DFT results

## niobium occupying one tungsten site in a single layer of 2H-WS2 in vacuum with both in-plane lattice constants expanded by 2%
rev-vdW-DF2 results
remark: not checked against measurements
neutral formation energy from bcc Nb and bcc W: -0.77 eV

## wurtzite AlN (space group P63mc), interstitial O, charge -1, spin 1/2, about Cs symmetry, nucleus: N with 4 Al at 1.77 to 2.05 Å and 1 O at 2.03 Å, with the most spin
r2SCAN on HSE06 geometries results
remark: this charge is never the stable one; in a test radical the isotropic part was over 25% off the all-electron value
isotropic part of the nitrogen-14 hyperfine tensor: 39.8 MHz
¹⁴N anisotropic hyperfine constant b (A∥ = a + 2b): 32.3 MHz